formula  symmetry  system  method  result
SiGe3C4  #215  biaxial ε_∥ = +1.5%, (111) plane  DFT-PBEsol  strain energy per atom 7.811 meV/atom; average of the two in-plane principal stresses (tension taken as positive) 7.167 GPa
CaAg  #63  (001) plane strained biaxially by +1%, remaining dimensions unchanged  MACE-MPA-0 (machine-learned potential)  strain energy per atom 1.093 meV/atom; average of the two in-plane principal stresses (tension taken as positive) 0.625 GPa
GeSi2O6  #5  [100], [010] shear strain component = +1.5%  DFT-PBE  strain energy per atom 0.274 meV/atom; stress in shear 0.432 GPa
rutile ZnF2  #136  biaxial ε_∥ = +0.8%, (001) plane  DFT-PBE  strain energy per atom 0.346 meV/atom; average of the two in-plane principal stresses (tension taken as positive) 0.939 GPa
CdHgSSe  P3m1  -1.5% uniaxial strain along [11-20]  DFT-PBE  strain energy per atom 0.852 meV/atom; uniaxial stress (+ tensile, − compressive) -0.612 GPa
HfZr3O8  #25  biaxial ε_∥ = +0.5%, (010) plane  DFT-r2SCAN  strain energy per atom 0.500 meV/atom; average of the two in-plane principal stresses (tension taken as positive) 1.415 GPa
ZrPtS4  P2/m  +2.4% uniaxial strain along [010]  PBE+D3(BJ)  strain energy per atom 5.054 meV/atom; uniaxial stress (+ tensile, − compressive) 3.467 GPa
YAlO3  Imma  -0.75% uniaxial strain along [100]  DFT-r2SCAN  strain energy per atom 0.717 meV/atom; uniaxial stress (+ tensile, − compressive) -2.774 GPa
HfWTi2O8  #44  -0.8% [010] uniaxial strain  SevenNet-l3i5 (machine-learned potential)  strain energy per atom 0.774 meV/atom; uniaxial stress (+ tensile, − compressive) -2.680 GPa
Cd5HgSe6  #8  -1.2% [100] uniaxial strain  DFT-PBEsol  strain energy per atom 0.610 meV/atom; uniaxial stress (+ tensile, − compressive) -0.508 GPa
Pb2TiNbO6  #123  (001) plane strained biaxially by -2.25%, remaining dimensions unchanged  MACE-MPA-0 (machine-learned potential)  strain energy per atom 17.60 meV/atom; average of the two in-plane principal stresses (tension taken as positive) -10.12 GPa
HfTiGeSi3  #5  (010) plane strained biaxially by -2.4%, remaining dimensions unchanged  PET-OMat-S (machine-learned potential)  strain energy per atom 22.77 meV/atom; average of the two in-plane principal stresses (tension taken as positive) -10.27 GPa
Ge3Si3N8  P-6  +2.4% biaxial strain in the (0001) plane  PET-OMAD-S (machine-learned potential)  strain energy per atom 17.85 meV/atom; average of the two in-plane principal stresses (tension taken as positive) 10.27 GPa
PbSnSeTe  P4/mmm  +2% uniaxial strain along [110]  DFT-PBE  strain energy per atom 4.123 meV/atom; uniaxial stress (+ tensile, − compressive) 1.966 GPa
α-Si3N4  P31c  -0.5% biaxial strain in the (10-10) plane  SevenNet-0 (machine-learned potential)  strain energy per atom 0.744 meV/atom; average of the two in-plane principal stresses (tension taken as positive) -2.259 GPa
perovskite BaSnO3  -  +1% [001] uniaxial strain  DFT-PBEsol  strain energy per atom 0.937 meV/atom; uniaxial stress (+ tensile, − compressive) 2.339 GPa